First-principles data

PBEsol+SOC gives Ni$_9$CdIn$_2$ (P$\bar{3}$m1) (lattice fixed to that of Pt$_9$CdIn$_2$) a magnetization M of 0.3 μ_B/atom.